gas-phase protolysis Rh(hfac)(CO)2 + (CH3)3CNH2 → Rh((CH3)3CNH)(CO)2 + Hhfac, Hhfac: hexafluoroacetylacetone (enol), hfac: hexafluoroacetylacetonate by ωB97X-D3(BJ) => Rh-O distance (reacting bond in the first reactant) 2.05 Å, Rh-O Mayer bond order (reacting bond in the first reactant) 0.74, Hirshfeld charge on the Rh in the first reactant 0.25 e, H-N distance (reacting bond in the second reactant) 1.02 Å, H-N Mayer bond order (reacting bond in the second reactant) 0.99